Computed values

Q: What does DFT-r2SCAN give for one extra Ag atom in amorphous SiC:H containing 42% H (q = +1, ensemble mean over amorphous models, lowest-energy site in each) (remark: this method missed its lab check; the glass is a bond-switching model)?
A: The nearest-neighbor distance of Ag is 1.90 Å.